First-principles data

a defect of charge +2 consisting of holes self-trapped as a peroxide in a loosely packed amorphous InGaZnO4 network of density 5.53 g/cm³ (on atoms within a few Å of an O site at the top of the valence band, originally bonded to Ga at 2.00 Å, Zn at 2.06 Å, In at 2.08 Å, In at 2.16 Å) was studied in HSE06 (relaxed in HSE06) (remark: a learned potential made the glass; not checked against measurements, and a related check on crystals missed; one site in one model; includes a lasting rearrangement of the glass; a lower form of another sort isn't counted), where its defect correlation energy U_eff equals -0.22 eV.